First-principles data

clean (0001) surface of ruthenium, reaction [C6H5N]H* + Ti(NMe2)4 → [C6H5N]Ti(NMe2)3* + HNMe2 (Ti(NMe2)4 = tetrakis(dimethylamido)titanium) at a full inhibitor layer of aniline (bound by aniline → C6H6N* + ½ H2; 1.9 per nm²), A = 1.57 nm², P = 10 Pa by transition-state theory on rev-vdW-DF2//r2SCAN+rVV10 (remark: not checked against measurements; with estimated vibrations) -> log10 of net reaction events per site per second at 150 °C, disregarding competing reactions -2.9, log10 of net reaction events per site per second at 250 °C, disregarding competing reactions -3.6, log10 of net reaction events per site per second at 350 °C, disregarding competing reactions -4.1
clean (110) surface of tungsten, reaction WCl5 → WCl4* + Cl* at a full inhibitor layer of acetylacetone (enol) (bound by Hacac → C5H7O2* + ½ H2; 2.7 per nm²), A = 1.48 nm², P = 10 Pa by transition-state theory on optB88-vdW//r2SCAN+rVV10 (remark: not checked against measurements; from a constrained structure, not a true saddle; the adsorbed precursor is ionized, so this holds only at about one per cell; the product can fall back, so it assumes a further step that takes 1 s; the top may be a constrained point on the way into the layer; with estimated vibrations) -> log10 of net reaction events per site per second at 250 °C, disregarding competing reactions -13.5, log10 of net reaction events per site per second at 400 °C, disregarding competing reactions -13.6, log10 of net reaction events per site per second at 550 °C, disregarding competing reactions -13.6
amorphous SiO₂ with 4.1 OH/nm², reaction Ru(tmm)(CO)3 → Ru(tmm)(CO)2* + CO (Ru(tmm)(CO)3 = tricarbonyl(trimethylenemethane)ruthenium) at a full inhibitor layer of pivalic acid (bound by tBuCOOH + OH* → C5H9O2* + H2O; 2.8 per nm²), A = 1.45 nm², P = 10 Pa by transition-state theory on rev-vdW-DF2//r2SCAN+rVV10 (remark: not checked against measurements; one patch of a glass that a learned potential made; the slab has a lower form; with estimated vibrations) -> log10 of net reaction events per site per second at 150 °C, disregarding competing reactions -28.2, log10 of net reaction events per site per second at 250 °C, disregarding competing reactions -23.1, log10 of net reaction events per site per second at 350 °C, disregarding competing reactions -19.7
amorphous Si3N4 with 4.3 NH2 and 4.3 NH per nm², reaction N-H* + HfCl4 → N-HfCl3* + HCl at a full inhibitor layer of benzotriazole (bound by benzotriazole + NH2* → C6H4N3* + NH3; 3.4 per nm²), 1.16 nm² cell, gas at 10 Pa by transition-state theory on ωB97M-V//r2SCAN+rVV10 (remark: not checked against measurements; from a constrained structure, not a true saddle; its edge-sharing tetrahedra may be unusually reactive; one patch of a glass that a learned potential made; the slab has a lower form; with estimated vibrations) -> log10 of net reaction events per site per second at 150 °C, disregarding competing reactions -14.4, log10 of net reaction events per site per second at 250 °C, disregarding competing reactions -12.0, log10 of net reaction events per site per second at 350 °C, disregarding competing reactions -10.3